At the r2SCAN level, a-Ti-N-Zr (36 at.% N and 22 at.% Zr, balance Ti) (remark: a learned potential made the glass) shows a harmonic specific heat at 100 K of 0.200 J g⁻¹ K⁻¹, a harmonic specific heat at 150 K of 0.301 J g⁻¹ K⁻¹, a harmonic specific heat at 200 K of 0.370 J g⁻¹ K⁻¹, a harmonic specific heat at 250 K of 0.418 J g⁻¹ K⁻¹, a harmonic specific heat at 300 K of 0.450 J g⁻¹ K⁻¹ and a harmonic specific heat at 400 K of 0.488 J g⁻¹ K⁻¹.

According to r²SCAN+rVV10, amorphous scandium titanium zirconium lanthanum oxide (Sc$_{0.29}$Ti$_{0.27}$Zr$_{0.25}$La$_{0.19}$O$_{1.76}$) (remark: a learned potential made the glass) has a harmonic specific heat at 500 K of 0.598 J g⁻¹ K⁻¹ and a harmonic specific heat at 600 K of 0.618 J g⁻¹ K⁻¹.

According to r²SCAN+rVV10, a-Al$_{21.6}$Hf$_{18.4}$O$_{41.4}$N$_{18.6}$ (remark: a learned potential made the glass) has a harmonic specific heat at 100 K of 0.132 J g⁻¹ K⁻¹, a harmonic specific heat at 150 K of 0.207 J g⁻¹ K⁻¹, a harmonic specific heat at 200 K of 0.271 J g⁻¹ K⁻¹, a harmonic specific heat at 250 K of 0.323 J g⁻¹ K⁻¹, a harmonic specific heat at 300 K of 0.362 J g⁻¹ K⁻¹ and a harmonic specific heat at 400 K of 0.416 J g⁻¹ K⁻¹.

At the r²SCAN+rVV10 level, amorphous Si33S67 (remark: a learned potential made the glass) shows a harmonic specific heat at 500 K of 0.747 J g⁻¹ K⁻¹ and a harmonic specific heat at 600 K of 0.766 J g⁻¹ K⁻¹.

At the r²SCAN+rVV10 level, amorphous gallium tin zinc zirconium oxide (Ga$_{0.5}$Sn$_{0.23}$Zn$_{0.18}$Zr$_{0.09}$O$_{1.57}$) (remark: a learned potential made the glass) shows a harmonic specific heat at 500 K of 0.533 J g⁻¹ K⁻¹ and a harmonic specific heat at 600 K of 0.551 J g⁻¹ K⁻¹.

At the r²SCAN+rVV10 level, amorphous C71Si29 at 2.052 g/cm³ (remark: a learned potential made the glass) shows a harmonic specific heat at 100 K of 0.215 J g⁻¹ K⁻¹, a harmonic specific heat at 150 K of 0.390 J g⁻¹ K⁻¹, a harmonic specific heat at 200 K of 0.549 J g⁻¹ K⁻¹, a harmonic specific heat at 250 K of 0.685 J g⁻¹ K⁻¹, a harmonic specific heat at 300 K of 0.800 J g⁻¹ K⁻¹ and a harmonic specific heat at 400 K of 0.977 J g⁻¹ K⁻¹.

According to r²SCAN+rVV10, a-Se-Sb-As-Si (27 at.% Sb, 17 at.% As and 12 at.% Si, balance Se) (remark: a learned potential made the glass) has a harmonic specific heat at 500 K of 0.291 J g⁻¹ K⁻¹ and a harmonic specific heat at 600 K of 0.293 J g⁻¹ K⁻¹.

At the r2SCAN level, amorphous Zr53Hf34P13 (remark: a learned potential made the glass; some cells are partly ordered) shows a harmonic specific heat at 100 K of 0.155 J g⁻¹ K⁻¹, a harmonic specific heat at 150 K of 0.185 J g⁻¹ K⁻¹, a harmonic specific heat at 200 K of 0.199 J g⁻¹ K⁻¹, a harmonic specific heat at 250 K of 0.206 J g⁻¹ K⁻¹, a harmonic specific heat at 300 K of 0.210 J g⁻¹ K⁻¹ and a harmonic specific heat at 400 K of 0.215 J g⁻¹ K⁻¹.